GaSe [C2/m], 2D sheet, 1L nanosheet by HSE06+D3(BJ) => electron affinity 3.23 eV [measured: GaSe (phase not stated): electron affinity 3.35 eV]